freestanding ZrO2 membrane with (100) faces and 6 cation layers, derived from the polar oIII polymorph (Pca2_1), 1×2 surface supercell, polar axis c, bare, 1 Sn on the Zr sublattice per 51 Å² cell, dopants in the middle layers; r2SCAN+rVV10 (remark: not checked against measurements; the doped film is only metastable); mean effective coordination number of Sn 5.7; mean bond length of Sn 2.064 Å; mean Bader charge of Sn 2.56 e; mean change in the bond vectors far from the dopants 0.03 Å